BSe [No. 164] was studied in r2SCAN+rVV10 (remark: without LO-TO splitting), where its highest Γ-point phonon frequency equals 1041 1/cm. Sn2Si3 [R3m] was studied in PET-OMat-S (machine-learned potential), where its ΔE_f equals 0.1 eV/atom. LaBiO4 [No. 88] was studied in r2SCAN+D3(BJ) (remark: without LO-TO splitting), where its highest Γ-point phonon frequency equals 634 1/cm. Within r²SCAN, alpha-GeTe [R3m] (+0.5% biaxial strain in the (0001) plane) is found to have a softest optical mode frequency at q = 0 (negative if unstable) of 101.5 1/cm and a phonon thermal conductivity along the c-axis at 300 K of 1.738 W/mK. Experimentally, unstrained GeTe (R3m) has a thermal conductivity of 7 W/(m K) (300 K). Within vdW-DF-cx, Ag2InBS4 [No. 82] is found to have a directional harmonic mean hole mass ⟨1/m_h*⟩⁻¹ of 0.755 m0. Cu2ZrSe3 [No. 12] was studied in GGA-PBEsol, where its softest optical mode frequency at q = 0 (negative if unstable) equals 43.33 1/cm, its average lattice thermal conductivity at 300 K equals 2.029 W/mK and its average lattice thermal conductivity of the isotopically pure crystal at 300 K equals 2.035 W/mK. Ti4HfC4 [No. 87] was studied in SCAN, where its D(E) averaged from about 0.2 eV below to about 0.2 eV above E_F equals 0.264 states/eV per atom. Within LDA, AlIn2P3 [No. 182] is found to have a ΔE_f of -0.1 eV/atom. Within DD-RSH-CAM, In2GaF5 [I4mm] (+2% uniaxial strain along [110]) is found to have a computed minimum vertical band gap of 4.785 eV. Cu3SbTe4 [No. 121] was studied in GGA-PBEsol, where its softest optical mode frequency at q = 0 (negative if unstable) equals 49.16 1/cm. Within GGA-PBEsol, Be2Si2BiSb3 [C2] is found to have a ΔE_f of 0.1 eV/atom. CaAg2Te2 [No. 164] was studied in GGA-PBEsol, where its c13 equals 36.09 GPa, its c33 equals 74.57 GPa, its c44 equals 9.62 GPa, its VRH Poisson's ratio equals 0.371, its speed of sound (longitudinal, polycrystalline) equals 3.277 km/s and its S-wave velocity of the polycrystalline material equals 1.483 km/s. Within RS-DDH, InAl2N3 [No. 164] (at 6 GPa) is found to have a computed minimum vertical band gap of 4.457 eV. PdCu5 [No. 65] was studied in r2SCAN+SOC, where its D(E) averaged from about 0.2 eV below to about 0.2 eV above E_F equals 0.292 states/eV per atom. MgZrZn2 [No. 225] was studied in r²SCAN, where its average volume per atom equals 17 Å^3/atom. V2Al3 [No. 83] (on the lattice of Ti2Al3) was studied in HSE, where its D(E) averaged from about 0.2 eV below to about 0.2 eV above E_F equals 0.468 states/eV per atom. Zn4SeSPo2 [No. 82] (+1% uniaxial strain along [110]) was studied in HSE, where its computed minimum vertical band gap equals 1.206 eV. HfPd2Al [No. 194] was studied in PET-MAD-S 1.6 (machine-learned potential), where its ΔE_f equals -0.8 eV/atom. CdHg3STe3 [R3m] was studied in Stillinger-Weber (force field), where its compression modulus equals 47 GPa. Within mBEEF, CsCl-type PdIn (-1.6% uniaxial strain along [110]) is found to have a D(E) averaged from about 0.2 eV below to about 0.2 eV above E_F of 0.305 states/eV per atom, a mean Fermi speed of 11.27 10⁵ m/s, a strain energy per atom of 1.220 meV per atom and a uniaxial tensile stress (negative in compression) of -1.665 GPa. In5GaSb6 [P3m1] was studied in GGA-PBEsol, where its ΔE_f equals -0.1 eV/atom. Within GGA-PBEsol, TiO2-II [No. 60] is found to have a softest optical mode frequency at q = 0 (negative if unstable) of 145.1 1/cm, an average lattice thermal conductivity at 300 K of 7.150 W/mK and an average lattice thermal conductivity of the isotopically pure crystal at 300 K of 7.175 W/mK. Measurements on TiO2 (phase not stated) find a thermal conductivity of 9 W/(m K) (approximate value). Within PET-OMat-S (machine-learned potential), InBiO2 [P63/mmc] (-3.6% biaxial strain in the (11-20) plane) (remark: without LO-TO splitting) is found to have a highest Γ-point phonon frequency of 564 1/cm. Mg2Cd3S3Te2 [R3m] (-0.8% uniaxial strain along [11-20]) was studied in GGA-PBEsol, where its strain energy per atom equals 0.252 meV per atom and its uniaxial tensile stress (negative in compression) equals -0.366 GPa.